First-principles data

Ta4CAs2N in P-3m1 | r2SCAN meta-GGA | formation energy -0.66 eV per atom
SbBr4Cl in #2 | r²SCAN+D4 | average volume per atom 31.7 Å³ per atom
Ba2CuO2Cl in R3m | an optimally tuned hybrid with spin-orbit coupling | theoretical energy gap 4.95 eV
CoIBr in I212121 | r²SCAN+U | total magnetic moment per atom 0.00 μ_B/atom